Simulation summary

vdW-DF2 gives the (11-20) surface of MgSnSSe (R3m) (5.9 Å film) (remark: doubtful: it includes the strain energy of another functional's geometry) a surface energy of 0.34 J/m^2.
RPBE predicts that tetragonal MnLi4Na2Cl8 (I4/mmm, tetragonal) has a magnetization M of 0.33 μ_B/atom.
r2SCAN predicts that Hf4NbN5 (R-3m) has a formation enthalpy of -1.84 eV per atom.
BLYP predicts that orthorhombic GaCuO2(100) (Pna21, orthorhombic) (13.3 Å film) has an E_vac − E_VBM of 4.87 eV.
PBEsol predicts that tetragonal ordered Sr0.5Ca0.5Pb3 (P4/mmm, tetragonal) (remark: doubtful: it includes the strain energy of another functional's geometry) has a mixing enthalpy with respect to Pm-3m SrPb3 and Pm-3m CaPb3 of 0.4 meV per atom.
SCAN predicts that In substituting for Cu in CuZnSe2 (R3m) (1 in 7) has a density of states within about 0.4 eV of the Fermi energy of 0.423 states/eV per atom.
LDA predicts that chalcopyrite ZnGeP2(110) (I-42d, tetragonal) (3.8 Å film) has an electron affinity χ of 4.47 eV. Measurements on ZnGeP2 (I-42d) find an electron affinity of 3.5 eV.
LDA gives rhombohedral NiPt2CoSi2(11-20) (R3m, rhombohedral) (3.9 Å film) (remark: doubtful: it includes the strain energy of another functional's geometry) a surface energy of 2.35 J/m^2.
PBE gives monoclinic ordered Hf0.5Zr0.5O2(001) (P21, monoclinic) (5.3 Å film) a surface energy of 2.32 J/m^2.
rSCAN gives ScGa2AlO6 (R3) a calculated max. energy gap near E_F of 4.867 eV and a calculated energy separation between the highest filled and lowest empty states of 4.867 eV.
PBE predicts that monoclinic PdNi3Ir4Ge3Si5 (Pm, monoclinic) (remark: doubtful: it includes the strain energy of another functional's geometry) has a formation enthalpy of -0.49 eV per atom.
AM05 predicts that monoclinic ordered Ga0.5Al0.5P (Cm, monoclinic) (remark: doubtful: it includes the strain energy of another functional's geometry) has a formation enthalpy of -0.46 eV per atom.
PBE gives a (001) film of Ir (about 10 Å thick, with Co for the outermost Ir) a density of states within about 0.2 eV of the Fermi energy of 1.256 states/eV per atom, a spin polarisation in the vicinity of the Fermi level of -44.68 % and a maximum atom-resolved spin moment of 1.816 μB.
r2SCAN predicts that a neutral Ru-on-Ta antisite in ScTaRu2Si2 (Pmn21) (24-atom cell) has a density of states within about 0.4 eV of the Fermi energy of 0.497 states/eV per atom.
LDA gives a neutral Ge vacancy (site 7 of 7) in Sn2SiGe7 (Cm) (30-atom cell, from the pure elements) (remark: doubtful: it includes the strain energy of another functional's geometry) an energy of formation of 3.08 eV.
SevenNet-0 (machine-learned potential) predicts that P-site Ge (GeP) (site 3 of 3) in monoclinic ordered Ta0.25Nb0.75As0.25P0.75 (Cm, monoclinic) (1 in 9) has an energy of substitution of 1.14 eV.